Simulation summary

Calculations on an atomically thin sheet of WS2 (bilayer, parallel stacking, S over S) with PET-OMAD-S+D3(BJ) (machine-learned potential) yield a binding energy of the two layers of 0.618 J/m².